Simulation summary

Calculations on orthorhombic Ba2IrO5 in Pnma with r2SCAN+rVV10 yield a net magnetic moment μ of 0.00 Bohr magnetons per atom. Calculations on orthorhombic Cu3PSe2S2 in Cmm2 (no spin) with r2SCAN meta-GGA yield a volume per atom of 22.6 Å³/atom. Calculations on monoclinic MoRu2 in C2/m with r2SCAN meta-GGA yield a K0 of 306 GPa. With r2SCAN meta-GGA, we obtain for monoclinic Sc5HfO2N4 in C2/m a heat of formation of -2.56 eV/atom.